Computed values

* La2AgZnSb4 [P-4m2]: LDA formation energy -0.74 eV/atom
* rhombohedral LiBiO3 [R-3, #148]: LDA mean electron effective mass 0.35 m_e